Simulation summary

When the reaction O-H* + SiH2(NHtBu)2 → O-SiH2(NHtBu)* + tBuNH2 (first ligand exchange) on hydroxyl-covered α-Al2O3(0001) surface bearing 15.3 bridging OH groups nm⁻² (1.37 nm² cell) is calculated with transition-state theory on r²SCAN+rVV10 (remark: this method missed its lab check on barriers; a higher saddle may lie on the way), the common logarithm of the rate constant in s⁻¹ for the adsorbed reactant to cross the barrier at 100 °C is -0.1, the common logarithm of the rate constant in s⁻¹ for the adsorbed reactant to cross the barrier at 200 °C is 2.5, the common logarithm of the rate constant in s⁻¹ for the adsorbed reactant to cross the barrier at 300 °C is 4.2 and the common logarithm of the rate constant in s⁻¹ for the adsorbed reactant to cross the barrier at 400 °C is 5.4.
When the reaction SiH3* + H* → SiH2* + H2(g) (elimination from an adsorbed fragment; the group's H leaves with the other site's H) at two neighbouring rebonded atoms at a step's foot (Si-SiH3 and Si-H) on otherwise H-covered Si(001)-2×1 with rebonded SB steps (4.73 nm² cell) is calculated with transition-state theory on rev-vdW-DF2//r²SCAN+rVV10 (remark: not checked against measurements), the log10 of the rate coefficient for crossing the barrier, in s⁻¹, at 400 °C is -8.2, the log10 of the rate coefficient for crossing the barrier, in s⁻¹, at 600 °C is -3.4, the log10 of the rate coefficient for crossing the barrier, in s⁻¹, at 800 °C is -0.4 and the log10 of the rate coefficient for crossing the barrier, in s⁻¹, at 1000 °C is 1.7.
When the reaction O-H* + O-InMe2* → (O)2InMe* + CH4 (later ligand exchange; following O-H* + InMe3 → O-InMe2* + CH4; the grafted In is bonded to one O of the surface) on amorphous SiO2 with 4.1 OH/nm² (1.45 nm² cell) is calculated with transition-state theory on RPBE//r²SCAN+rVV10 (remark: r2SCAN+rVV10 missed its lab check on barriers; one patch of a glass that a learned potential made), the log10 of the rate coefficient for crossing the barrier, in s⁻¹, at 100 °C is 0.4, the log10 of the rate coefficient for crossing the barrier, in s⁻¹, at 200 °C is 2.9, the log10 of the rate coefficient for crossing the barrier, in s⁻¹, at 300 °C is 4.6 and the log10 of the rate coefficient for crossing the barrier, in s⁻¹, at 400 °C is 5.8.
We ran transition-state theory on r²SCAN+rVV10 on the reaction SiH2Cl2(g) → SiH2Cl* + Cl* (dissociative adsorption) at the two atoms of one dimer (bare Si and bare Si) on Si(001)-(2×1) with H on the surrounding sites and one Sn atom in the nearest non-bonded equivalent top-layer site (2.36 nm² cell) (remark: this method missed its lab check on barriers) and found that its common logarithm of the rate constant in s⁻¹ for the adsorbed reactant to cross the barrier at 800 °C is 11.6 and its common logarithm of the rate constant in s⁻¹ for the adsorbed reactant to cross the barrier at 1000 °C is 11.6.